IrCl(CO)₂ + CH₃CH₂I → Ir(C₂H₅)ClI(CO)₂ (gas phase, oxidative addition) by ωB97M-V//ωB97X-D3(BJ) (remark: this method missed its lab check on transition metals' reaction enthalpies) → ΔrH(298 K) -119.5 kJ/mol, molar Gibbs energy change on reaction at 100 °C and a pressure of 1 bar -53.1 kJ/mol, molar Gibbs energy change on reaction at 200 °C and a pressure of 1 bar -34.8 kJ/mol, molar Gibbs energy change on reaction at 300 °C and a pressure of 1 bar -16.6 kJ/mol, molar Gibbs energy change on reaction at 400 °C and a pressure of 1 bar 1.5 kJ/mol